Simulation summary

Compound & Space group & Functional & Result \\
\hline
Ca3Al2(SO4)(OH)2F8·2H2O & C2/c & r²SCAN & Pugh ratio (K/G) 2.06; longitudinal speed of sound 6.31 km s⁻¹; v$_{t}$ 3.42 km s⁻¹; v$_{m}$ 3.82 km s⁻¹; Debye characteristic temperature 517 K; minimum lattice thermal conductivity κ$_{min}$ 1.5 W m⁻¹ K⁻¹ \\
hexagonal Al$_{3}$IrNiRhZr$_{3}$ & P$\bar{6}$ & r²SCAN & average Bader charge of Zr 1.61 e; average Bader charge of Ni -2.98 e; average Bader charge of Rh -2.46 e; average Bader charge of Ir -2.99 e; average Bader charge of Al 1.20 e \\
trigonal Ba$_{3}$LiO$_{9}$Re$_{2}$ & P$\bar{3}$m1 & r²SCAN & PDOS(E$_{F}$) of barium 5d orbitals per eV per atom of Ba 0.026; PDOS(E$_{F}$) of rhenium 5d orbitals per eV per atom of Re 0.56; PDOS(E$_{F}$) of oxygen 2p orbitals per eV per atom of O 0.074 \\
cubic Cu$_{3}$O$_{12}$Rh$_{4}$Y & Im$\bar{3}$ & r²SCAN & bulk modulus K 239 GPa \\